Formula, Symmetry, System, Functional, Remark, Result
IGZO (ZnInGaO4), R3m, self-trapped hole, r²SCAN, -, energy gain of the trapped state over the delocalized state 0.25 eV; energy level above the valence band maximum 0.98 eV; lattice deformation energy 0.73 eV
Sr6ScAl(BO3)6, R-3, self-trapped hole, r²SCAN, -, energy gain of the trapped state over the delocalized state 0.92 eV; energy level above the valence band maximum 2.22 eV; lattice deformation energy 1.30 eV
Bi2Ca2Se5, P-3m1, self-trapped hole, r²SCAN+rVV10, no self-trapped carrier was found, energy gain of the trapped state over the delocalized state 0.00 eV
BiI3, P-31m, self-trapped electron, r²SCAN+rVV10, -, energy gain of the trapped state over the delocalized state 0.20 eV; level depth from the CBM (E_CBM − E) 0.90 eV; lattice deformation energy 0.70 eV; hopping energy barrier E_hop 0.11 eV
AgAuO2, P21/c, self-trapped electron, r²SCAN, no self-trapped carrier was found, energy gain of the trapped state over the delocalized state 0.00 eV
ordered SrSe0.25S0.75, C2/m, self-trapped hole, r²SCAN+rVV10, no self-trapped carrier was found, energy gain of the trapped state over the delocalized state 0.00 eV
h-gallium(II) telluride, -, self-trapped electron, r²SCAN+rVV10, no self-trapped carrier was found, energy gain of the trapped state over the delocalized state 0.00 eV
strontium dioxide (SrO2), C2/c, self-trapped hole, r²SCAN, -, energy gain of the trapped state over the delocalized state 1.18 eV; energy level above the valence band maximum 2.57 eV; lattice deformation energy 1.39 eV; hopping energy barrier E_hop 0.40 eV
Ruddlesden–Popper Sn2Ba3O7, -, self-trapped electron, r²SCAN, no self-trapped carrier was found, energy gain of the trapped state over the delocalized state 0.00 eV
AlSr2BaO4F, I4/mcm, self-trapped electron, r²SCAN, -, energy gain of the trapped state over the delocalized state 0.17 eV; level depth from the CBM (E_CBM − E) 1.22 eV; lattice deformation energy 1.05 eV
TlI-type tin(II) sulfide, -, self-trapped electron, r²SCAN+rVV10, "By its imaginary polar vibration the perfect crystal would distort at 0 K, and these numbers are for the undistorted form; no self-trapped carrier was found", energy gain of the trapped state over the delocalized state 0.00 eV
NbCu2KSe4, Ama2, self-trapped hole, r²SCAN+rVV10, no self-trapped carrier was found, energy gain of the trapped state over the delocalized state 0.00 eV